Calculated properties

When a rhombohedral Fe3CoGa(11-20) slab (#166) is calculated with r²SCAN+rVV10, the work function is 4.79 eV.
When an orthorhombic Nd3B2N4(100) slab (#71) is calculated with DFT (PBEsol), the work function is 3.33 eV.